First-principles data

Crystal, Symmetry, System, Theory, Remark, Result
2H-AlN, -, "boron replacing aluminum next to carbon replacing nitrogen, charge 0, spin 1/2, about C1 symmetry, nucleus: N with 1 B at 1.66 Å and 3 Al at 1.91 to 1.92 Å, 2.66 Å from the atom with the most spin", DD-PBE0 on HSE06 geometries, -, isotropic ¹⁴N hyperfine coupling a 7.71 MHz; axial ¹⁴N hyperfine coupling b (A∥ = a + 2b) 2.09 MHz; quadrupole coupling eQVzz/h of ¹⁴N 1.51 MHz; net spin on the atom (in its Voronoi cell) 0.037 electrons
c-BN, -, "beryllium replacing boron next to magnesium replacing boron, charge -1, spin 1/2, about Cs symmetry, nucleus: N with 3 B at 1.50 to 1.52 Å and 1 Mg at 1.85 Å, 2.96 Å from the atom with the most spin", PBEsol on HSE06 geometries, -, isotropic ¹⁴N hyperfine coupling a 1.26 MHz; axial ¹⁴N hyperfine coupling b (A∥ = a + 2b) 2.65 MHz; quadrupole coupling eQVzz/h of ¹⁴N -2.77 MHz; net spin on the atom (in its Voronoi cell) 0.044 electrons
wurtzite GaN, P63mc, "Ca on Ga's site next to Zn on Ga's site, charge -1, spin 1/2, about Cs symmetry, nucleus: N with 3 Ga at 1.91 to 1.92 Å and 1 Zn at 2.00 Å, 3.11 Å from the atom with the most spin, mean of 2 alike", r²SCAN on HSE06 geometries, in a test radical the isotropic part was over 25% off the all-electron value, isotropic ¹⁴N hyperfine coupling a 2.93 MHz; axial ¹⁴N hyperfine coupling b (A∥ = a + 2b) 1.95 MHz